- chalcopyrite-type copper iron selenide: r2SCAN meta-GGA magnetization M 0.00 μB per atom
- C14 VBe2 (space group P6_3/mmc): r2SCAN meta-GGA magnetization M 0.00 μB per atom
- orthorhombic ordered LiBr0.2Cl0.8 (space group Cmc2_1): GGA-PBE density 1.95 g cm⁻³, formation energy ΔE_cp relative to the most competing phases 2 meV atom⁻¹, cohesive energy (E_coh) 3.33 eV/atom
- beta-Nb2C (space group P-31m): GGA-PBE magnetization M 0.00 μB per atom
- monoclinic Mn2F7 (space group C2): r2SCAN+rVV10 maximum atomic magnetic moment μ_max 2.99 μ_B, μ_0M_s 0.00 T, FM stabilisation energy against the most favourable competing order -2.2 meV per magnetic atom
- orthorhombic Cr5F12 (space group C222): r2SCAN+U average volume per atom 13.9 A^3/atom
- hexagonal FeCo2Ir2 (space group P6_3/mmc): r2SCAN meta-GGA formation energy from the elements -0.01 eV/atom
- tetragonal CoGa2 (space group P4/mmm): r2SCAN meta-GGA maximum atomic magnetic moment μ_max 0.07 μ_B, μ_0M_s 0.02 T, magnitude of the spin polarization at the Fermi level 4 %, FM stabilisation energy against the most favourable competing order 0.0 meV per magnetic atom